Calculated properties

At the ωB97M-V//r²SCAN+rVV10 level, the ligand transfer F* + AlCl(CH3)2 → Cl* + AlF(CH3)2, which hands Cl to a top Si atom (originally bonded to 3 O and 1 F) on α-cristobalite SiO₂(101) with an F coverage of 4.9 nm⁻² (1.63 nm² cell) (remark: r2SCAN+rVV10 missed its lab check on barriers; a higher saddle may lie on the way; the saddle covers only part of the step) shows an activation barrier (from the adsorbed state) of 0.76 eV, a transition-state energy (relative to the separated reactants) of 0.17 eV and an overall barrier (largest rise from any state to a later one, desorption included) of 0.89 eV.

According to RPBE//r²SCAN+rVV10, the reaction H2O(g) → OH* + H* (dissociative adsorption) at two neighbouring rebonded atoms at a step's foot (bare Si and bare Si) on clean Si(001)-2x1, rebonded SB-stepped (4.73 nm² cell) (remark: r2SCAN+rVV10 missed its lab check on barriers; the steps were kept buckled, though a level form with spins is lower in some methods) has an activation barrier (from the adsorbed state) of 0.16 eV and a transition-state energy (relative to the separated reactants) of -0.31 eV.

At the r²SCAN+rVV10 level, the reaction O-H* + HfCp(OMe)3 → O-Hf(C5H5)(OMe)2* + MeOH (HfCp(OMe)3 = (cyclopentadienyl)trimethoxohafnium) on amorphous HfO₂ surface bearing 6.7 OH groups per nm² (1.19 nm² cell) (remark: this method missed its lab check on barriers; one patch of a glass that a learned potential made) shows an activation barrier (from the adsorbed state) of 0.91 eV and a transition-state energy (relative to the separated reactants) of -2.00 eV.